Simulation summary

| compound | space group | case | theory | remark | substitutional energy [eV] |
|---|---|---|---|---|---|
| hafnium nickel silicide (HfNi2Si2) | I4/mmm, tetragonal | Ca-for-Hf substitution, 1 out of 5 | rev-vdW-DF2 | doubtful: it includes the strain energy of another functional's geometry | 0.76 |